Computed values

r²SCAN gives CsLi6NbO6 [R-3m] a magnitude of C_Q(Li) of 0.225 MHz, a highest Li NQR frequency of 0.115 MHz, an electric field gradient V_zz at Nb of 4.81 ×10²¹ V/m², a Nb-site field-gradient asymmetry parameter of 0.00, a magnitude of C_Q(Nb) of 37.2 MHz and a highest Nb NQR frequency of 6.20 MHz. r²SCAN gives Fe2NiGaN [P4/mmm] a magnitude of C_Q(N) of 0.490 MHz and a highest N NQR frequency of 0.368 MHz. r2SCAN+rVV10 predicts that KBeGaBr4 [P21/m] has a magnitude of C_Q(Be) of 0.093 MHz, a highest Be NQR frequency of 0.053 MHz, an electric field gradient V_zz at Ga of -0.94 ×10²¹ V/m², a Ga-site field-gradient asymmetry parameter of 0.83, a magnitude of C_Q(Ga) of 3.87 MHz and a highest Ga NQR frequency of 2.14 MHz. r2SCAN+U predicts that Cu2NiF5 [Cmcm] has a magnitude of C_Q(Ni) of 17.7 MHz and a highest Ni NQR frequency of 8.97 MHz. r²SCAN predicts that AuInAs2 [P2/m] has a magnitude of C_Q(As) of 51.2 MHz and a highest As NQR frequency of 25.7 MHz. r²SCAN predicts that Cr2MnB2 [P4/mbm] has a magnitude of C_Q(Mn) of 8.52 MHz, a highest Mn NQR frequency of 2.36 MHz, an electric field gradient V_zz at B of -0.07 ×10²¹ V/m², a B-site field-gradient asymmetry parameter of 0.06, a magnitude of C_Q(B) of 0.071 MHz and a highest B NQR frequency of 0.035 MHz. r²SCAN predicts that VIr2Pd [Ama2] has a magnitude of C_Q(Pd) of 36.0 MHz and a highest Pd NQR frequency of 10.6 MHz. r2SCAN+U predicts that Ca2NiTa2O8 [C2/c] has a magnitude of C_Q(Ni) of 11.7 MHz, a highest Ni NQR frequency of 5.87 MHz, an electric field gradient V_zz at Ta of 6.58 ×10²¹ V/m², a Ta-site field-gradient asymmetry parameter of 0.67, a magnitude of C_Q(Ta) of 504 MHz and a highest Ta NQR frequency of 103 MHz. r²SCAN predicts that CaRhZnGe2 [I-4m2] has a magnitude of C_Q(Ge) of 24.4 MHz and a highest Ge NQR frequency of 3.77 MHz. r²SCAN predicts that Zr4PdAs [P4/mcc] has a magnitude of C_Q(As) of 134 MHz and a highest As NQR frequency of 67.2 MHz. r²SCAN predicts that Pd2InGa [P21] has a magnitude of C_Q(Ga) of 28.4 MHz and a highest Ga NQR frequency of 14.2 MHz. r²SCAN predicts that Sc2ZrIr [Pnma] has a magnitude of C_Q(Zr) of 38.8 MHz and a highest Zr NQR frequency of 11.0 MHz. r²SCAN predicts that BiScRuO6 [P-31c] has a magnitude of C_Q(Sc) of 8.43 MHz, a highest Sc NQR frequency of 1.81 MHz, an electric field gradient V_zz at Ru of -0.44 ×10²¹ V/m², a Ru-site field-gradient asymmetry parameter of 0.00, a magnitude of C_Q(Ru) of 4.86 MHz and a highest Ru NQR frequency of 1.46 MHz. r²SCAN gives TaNbIn [I4mm] a magnitude of C_Q(Nb) of 16.8 MHz, a highest Nb NQR frequency of 2.80 MHz, an electric field gradient V_zz at In of -8.17 ×10²¹ V/m², an In-site field-gradient asymmetry parameter of 0.00, a magnitude of C_Q(In) of 152 MHz and a highest In NQR frequency of 25.4 MHz. r²SCAN predicts that CeAgNSe [P4/nmm] has a magnitude of C_Q(N) of 0.221 MHz, a highest N NQR frequency of 0.165 MHz, an electric field gradient V_zz at Se of 12.0 ×10²¹ V/m² and a Se-site field-gradient asymmetry parameter of 0.00. r2SCAN+rVV10 predicts that C20H20Cl2N2O4 [P-1] has a magnitude of C_Q(Cl) of 66.8 MHz and a highest Cl NQR frequency of 33.5 MHz.